Simulation summary

Calculations on HF adsorbed on Ge(100)-(2×1), with one SH and one H on each dimer, and every SH on the same side of the row (coverage 0.78 per nm², intact) with r²SCAN+rVV10 (remark: not checked against measurements) yield an adsorption energy, defined as E(adsorbate/surface) − E(surface) − E(free adsorbate) of -0.55 eV. With rev-vdW-DF2//r²SCAN+rVV10, we obtain for InMe3 adsorbed on bare monoclinic HfO2(001) (coverage 0.95 per nm², intact) (remark: not checked against measurements; the surface is metastable, as it has a lower form) an adsorption energy, defined as E(adsorbate/surface) − E(surface) − E(free adsorbate) of -1.30 eV.